Calculated properties

Mg/Cu(100), single adatom at a close-packed step by transition-state theory on RPBE with r2SCAN+rVV10's prefactor (remark: the same calculation in r2SCAN+rVV10 missed its lab check on barriers) -> interlayer mass-transport rate per path, hopping mechanism, downward, at 25 °C 180000 s⁻¹, interlayer mass-transport rate per path, hopping mechanism, downward, at 100 °C 5.8e+06 s⁻¹, interlayer mass-transport rate per path, hopping mechanism, downward, at 250 °C 3e+08 s⁻¹, interlayer mass-transport rate per path, hopping mechanism, downward, at 400 °C 2.7e+09 s⁻¹
isolated Pt adatom on Au(111) at an A step (square microfacet) by transition-state theory on r2SCAN+rVV10 (remark: this method missed its lab check on barriers) -> interlayer mass-transport rate per path, hopping mechanism, downward, at 25 °C 2.6 s⁻¹, interlayer mass-transport rate per path, hopping mechanism, downward, at 100 °C 630 s⁻¹, interlayer mass-transport rate per path, hopping mechanism, downward, at 250 °C 330000 s⁻¹, interlayer mass-transport rate per path, hopping mechanism, downward, at 400 °C 1.1e+07 s⁻¹
one Cu adatom at the triangular-microfaceted B step of the Ru(0001) surface by transition-state theory on r2SCAN+rVV10 with PBEsol's prefactor (remark: this method missed its lab check on barriers; the program warned about an electronic state; the slab's magnetism may be an artefact) -> interlayer mass-transport rate per path, hopping mechanism, downward, at 100 °C 18000 s⁻¹
Fe/Ni(100), single adatom at a close-packed step by transition-state theory on r2SCAN+rVV10 with RPBE's prefactor (remark: this method missed its lab check on barriers) -> interlayer mass-transport rate per path, hopping mechanism, downward, at 25 °C 5.2e-09 s⁻¹, interlayer mass-transport rate per path, hopping mechanism, downward, at 100 °C 8e-05 s⁻¹, interlayer mass-transport rate per path, hopping mechanism, downward, at 250 °C 4.8 s⁻¹, interlayer mass-transport rate per path, hopping mechanism, downward, at 400 °C 2100 s⁻¹